Computed values

r²SCAN+rVV10 run on bismuth trifluoride (101)/Ba₃W₂O₉ (112̄3) interface finished: work of separation (WoS) = 0.91 J/m^2, smallest cross-interface atomic separation = 2.09 Å, interface dipole (ID) = 1.01 eV